Simulation summary

When C40 Al2W is calculated with HSE, the mean density of states in a window of roughly ±0.2 eV centred on E_F is 0.544 states/eV per atom.